Simulation summary

Q: What does HSE06+BSE give for tetragonal TeO2H2 [P4/mmm, No. 123] (on the lattice of TeO2F2)?
A: The median photon energy of the optical transitions is 7.975 eV.

Q: What does G0W0+BSE give for B4BiAsSb2 [Amm2] (-1.6% biaxial strain in the (001) plane)?
A: The median photon energy of the optical transitions is 4.747 eV.

Task: estimate the HSE06+BSE result for layered hexagonal MgMoN2 (+3% shear strain between [11-20] and [0001]).
Answer: median photon energy of the optical transitions 4.520 eV

Q: What does B3PW91 give for monoclinic BeCu2GeS4 [C2, No. 5]?
A: The median photon energy of the optical transitions is 7.224 eV.

Q: What does GW (G₀W₀@r2SCAN) give for monoclinic LaAlSe2 [Cm, No. 8] (at 1.5 GPa)?
A: The median photon energy of the optical transitions is 4.840 eV.

Task: estimate the rev-vdW-DF2 result for CdI2-type silicon(IV) sulfide [P-3m1, No. 164].
Answer: median photon energy of the optical transitions 6.136 eV

Q: What does Hartree-Fock give for monoclinic CdGe2Br6 [C2/m, No. 12]?
A: The median photon energy of the optical transitions is 12.28 eV.

Q: What does mTASK give for orthorhombic Pb4SSe2Te [Cccm, No. 66]?
A: The median photon energy of the optical transitions is 3.598 eV.

Q: What does r2SCAN meta-GGA give for tetragonal Cs5AuO2Te [P4/mmm, No. 123] (-0.75% uniaxial strain along [001])?
A: The median photon energy of the optical transitions is 6.081 eV, the elastic strain energy is 0.290 meV/atom and the axial stress under uniaxial loading (tensile positive) is -0.280 GPa.

Q: What does DFT (PBEsol) give for trigonal CsKSeF6 [P312, No. 149]?
A: The median photon energy of the optical transitions is 8.209 eV.

Task: estimate the HSE06+BSE result for cubic Pb2AlTaO6 [Fm-3m, No. 225].
Answer: median photon energy of the optical transitions 6.393 eV

Task: estimate the r2SCAN meta-GGA result for zinc metagermanate ilmenite (-1.5% biaxial strain in the (11-20) plane).
Answer: median photon energy of the optical transitions 10.88 eV, elastic strain energy 5.232 meV/atom and half-trace of the in-plane stress tensor (compression negative) -5.473 GPa

Task: estimate the HSE06+BSE result for rhombohedral CsICl6 [R-3, No. 148] (-1.5% biaxial strain in the (0001) plane).
Answer: median photon energy of the optical transitions 7.369 eV

Task: estimate the PBE0 result for triclinic AgAlGeS4 [P1, No. 1].
Answer: median photon energy of the optical transitions 7.722 eV

Q: What does DFT (PBEsol) give for trigonal Mg2SiO4 (dimagnesium silicate) [P-3m1, No. 164] (-0.75% uniaxial strain along [1-100])?
A: The median photon energy of the optical transitions is 11.83 eV, the elastic strain energy is 0.309 meV/atom and the axial stress under uniaxial loading (tensile positive) is -1.076 GPa.

Task: estimate the mBJ result for tetragonal LuScCu2O2Se2 [P4mm, No. 99] (-4.5% uniaxial strain along [110]).
Answer: median photon energy of the optical transitions 6.045 eV

Q: What does HLE17 give for orthorhombic AgCNS [Pnnm]?
A: The median photon energy of the optical transitions is 7.218 eV.

Q: What does DFT (PBEsol) give for Cs3InF6 [I4/mmm]?
A: The median photon energy of the optical transitions is 12.86 eV.

Task: estimate the DFT (PBEsol) result for scheelite-type lutetium vanadate [I41/a, No. 88] (+3% uniaxial strain along [110], other dimensions held).
Answer: median photon energy of the optical transitions 6.485 eV, elastic strain energy 7.490 meV/atom and axial stress under uniaxial loading (tensile positive) 7.341 GPa

Q: What does BEEF-vdW give for LaMoN3 [Ama2]?
A: The median photon energy of the optical transitions is 4.518 eV.

Task: estimate the r2SCAN meta-GGA result for hexagonal CuCNO [P63mc, No. 186].
Answer: median photon energy of the optical transitions 6.881 eV

Task: estimate the AK13 result for Fr2KScCl6 [Fm-3m].
Answer: median photon energy of the optical transitions 13.40 eV

Q: What does DFT (PBEsol) give for tetragonal ZnTa2O6 (zinc tantalate) [P42/mnm, No. 136] (+1% biaxial strain in the (100) plane)?
A: The median photon energy of the optical transitions is 6.198 eV, the elastic strain energy is 1.794 meV/atom and the half-trace of the in-plane stress tensor (compression negative) is 2.697 GPa.

Q: What does r2SCAN meta-GGA give for rhombohedral Sr8SnPbO12 [R-3, No. 148] (-1% uniaxial strain along [11-20])?
A: The median photon energy of the optical transitions is 8.725 eV, the elastic strain energy is 0.613 meV/atom and the axial stress under uniaxial loading (tensile positive) is -1.075 GPa.

Task: estimate the HSE06+BSE result for monoclinic Mg2Ta2O7 [C2/m, No. 12] (-0.5% uniaxial strain along [100]).
Answer: median photon energy of the optical transitions 9.000 eV

Task: estimate the rSCAN result for orthorhombic InPS3 [Immm, No. 71].
Answer: median photon energy of the optical transitions 5.197 eV

Q: What does r2SCAN meta-GGA give for trigonal RbMgBiCl6 [P312, No. 149] (at 4.5 GPa)?
A: The median photon energy of the optical transitions is 9.228 eV.

Task: estimate the r2SCAN meta-GGA result for PbBi2S4 [Cmcm].
Answer: median photon energy of the optical transitions 3.308 eV

Q: What does mBJ give for tetragonal CaTiO3 (calcium titanium trioxide) [P4/mbm, No. 127]?
A: The median photon energy of the optical transitions is 6.849 eV.

Q: What does optB86b-vdW give for post-perovskite magnesium metagermanate (+2% biaxial strain in the (100) plane)?
A: The median photon energy of the optical transitions is 10.12 eV.

Task: estimate the DFT (PBEsol) result for BaLuCuS3 [Cmcm].
Answer: median photon energy of the optical transitions 5.335 eV

Task: estimate the r2SCAN meta-GGA result for orthorhombic AgSnTlS3 [Cmcm, No. 63] (-0.8% biaxial strain in the (001) plane).
Answer: median photon energy of the optical transitions 3.611 eV, elastic strain energy 0.597 meV/atom and half-trace of the in-plane stress tensor (compression negative) -0.454 GPa